DFT results

Compound  Space group  Case  Theory  Result
BaAl2ZrO6  R32  -  PBE  theoretical density 5.606 g/cm3; average nearest-neighbor distance 2.017 Å; lattice parameter along the a axis 5.401 Å; lattice constant c 13.31 Å; Ba-site bond length averaged over the 3 nearest neighbours 2.523 Å
cubic Laves phase YIr2  -  -1% biaxial strain in the (001) plane  PET-MAD-S 1.6 (machine-learned potential)  E_strain 2.590 meV per atom; average in-plane stress (tensile positive) -2.325 GPa
SnGeSe2  Cmc2_1  -  LDA  computed bandgap energy 0.21 eV
ScAuAl  F-43m  -  MACE-MPA-0 (machine-learned potential)  lowest optical phonon frequency at Γ (imaginary shown as negative) 158.9 cm⁻¹
AlB2N3  Cmc2_1  at 4 GPa  PBE  hole effective mass mh* harmonically averaged over directions 1.225 m_e
Na2ScNiF7  Imma  -  PBE+U  largest local spin magnetic moment μ_spin 1.840 μ_B
Pt8Ge3Si5  Pm  -  PET-OMAD-S (machine-learned potential)  bulk modulus K 176 GPa
Al4AsPSb2  Pmm2  Pm order with 62% unlike pairs  PBE  V/N 26.0 Å³ per atom